Pd2 Ti1(001) [I4/mmm], 17.2 Å film by LDA => electronic DOS in a window of about ±0.2 eV centered on the Fermi energy 0.876 states/eV per atom
O9 Sc1 Sr3 Ti2 [P-3m1], neutral strontium monovacancy (VSr) (site 2 of 2), 30-atom cell, from the pure elements by r2SCAN => formation enthalpy 9.93 eV
Al1 Ru4 Ta3 [P4/mmm], aluminum-site silicon (SiAl), 1 in 4 by r2SCAN => ΔE_sub 0.67 eV
Cs2 Li2 Se4 Zr1 [C222], neutral cesium monovacancy (VCs), 36-atom cell, from the pure elements by HSE06 (remark: doubtful: it includes the strain energy of another functional's geometry) => formation enthalpy 3.85 eV